First-principles data

Q: What does DFT-r2SCAN give for GaPd2Ca8 (Cm)?
A: The Ca–Pd nearest-neighbor distance is 3.00 Å and the Ca–Ga nearest-neighbor distance is 3.18 Å.

Q: What does DFT-r2SCAN give for Pt4Pd2Rh3 (C2/m)?
A: The DOS at E_F with SOC is 1.15 per eV per atom.

Task: estimate the r2SCAN+U result for WRbF6 (P-1).
Answer: shear elastic modulus 9.4 GPa, Young's modulus E 23.9 GPa, lateral contraction ratio ν 0.27, volumetric mass density 4.94 g cm⁻³, bulk modulus B 17.5 GPa and universal anisotropy index A^U 1.4

Task: estimate the r2SCAN+rVV10 result for PuAgFrS3 (Cmcm).
Answer: hole effective mass along the c axis 0.72 m_e, a-axis hole mass m_h,a 3.7 m_e and effective hole mass parallel to b 22 m_e

Task: estimate the DFT-r2SCAN result for TiAg3Br2F6 (C2/m).
Answer: absolute value of eQV_zz/h at the bromine nucleus 172 MHz and Br NQR frequency ν_NQR (highest line) 86.9 MHz

Task: estimate the DFT-r2SCAN result for RhPdGa (I4mm).
Answer: worst-axis ρ_0λ 10.2 ×10⁻¹⁶ Ω m²

Task: estimate the r2SCAN+U result for CrKH2F6 (C2/c).
Answer: magnetic moment per atom 0.30 μB/atom

Q: What does DFT-r2SCAN give for Zn4Ag3Mg2 (C2/m)?
A: The shear elastic modulus is 21.7 GPa, the Young's modulus E is 59.9 GPa, the lateral contraction ratio ν is 0.38, the volumetric mass density is 7.25 g cm⁻³, the bulk modulus B is 81.3 GPa and the universal anisotropy index A^U is 15.

Task: estimate the r2SCAN+U result for RaNiCm2O5 (Immm).
Answer: Ni–O nearest-neighbor distance 1.93 Å, nearest-neighbour distance d(Cm–O) 2.34 Å and Ra–O nearest-neighbor distance 2.98 Å

Q: What does r2SCAN+rVV10 give for PtRbP (P-6m2)?
A: The E_form is -0.56 eV/atom.

Task: estimate the r2SCAN+rVV10 result for BaSnP2 (I-42d).
Answer: electron density-of-states effective mass 1.3 m_e, effective density of states in the conduction band at 300 K 3.7e+19 cm⁻³, energy offset of the second conduction band from the first 0.33 eV, m_h 0.42 m_e, m_h* (DOS) 0.46 m_e and N_v at 300 K 7.7e+18 cm⁻³

Q: What does r2SCAN+rVV10 give for InBi3S6 (Cmc21)?
A: The shear elastic modulus is 18.8 GPa, the Young's modulus E is 50.8 GPa, the lateral contraction ratio ν is 0.35, the volumetric mass density is 6.16 g cm⁻³, the bulk modulus B is 55.6 GPa and the universal anisotropy index A^U is 0.64.

Q: What does DFT-r2SCAN give for Al2NiHf (Cmcm)?
A: The stiffness matrix element C11 is 258 GPa, the stiffness matrix element C12 is 56.8 GPa, the stiffness matrix element C13 is 134 GPa, the stiffness matrix element C22 is 285 GPa, the stiffness matrix element C23 is 94.7 GPa and the stiffness matrix element C33 is 195 GPa.

Q: What does DFT-r2SCAN give for RuMo2Si (Immm)?
A: The imaginary dielectric function ε_2 (interband only) at 3 eV is 27 and the imaginary dielectric function ε_2 (interband only) at 5 eV is 15.

Q: What does r2SCAN+rVV10 give for ordered CdTe0.25Se0.5S0.25 (I-42m)?
A: The electron density-of-states effective mass is 0.11 m_e, the effective density of states in the conduction band at 300 K is 8.6e+17 cm⁻³, the energy offset of the second conduction band from the first is 2.09 eV, the m_h is 0.74 m_e, the m_h* (DOS) is 0.94 m_e and the N_v at 300 K is 2.3e+19 cm⁻³.

Task: estimate the r2SCAN+U+rVV10 result for Be2CoBr6 (C2/c).
Answer: mean Be Bader volume 2.1 Å^3, mean Co Bader volume 13.8 Å^3 and mean Br Bader volume 36.3 Å^3